Computed values

crystal	symmetry	theory	cell volume per atom [Å3/atom]
Al3InP3As	#38	PET-OMat-S (machine-learned potential)	23
MoIrRuNb	#47	LDA	15